{"formula": "calcite-type GaBO3", "xc": "r2SCAN+rVV10", "C33 [GPa]": 302.3, "C44 [GPa]": 96.70, "polycrystalline Poisson's ratio ν (Hill average)": 0.270, "aggregate compressional wave velocity VP [km/s]": 8.705, "polycrystalline transverse sound velocity [km/s]": 4.887, "Debye temperature derived from elastic moduli [K]": 793.2}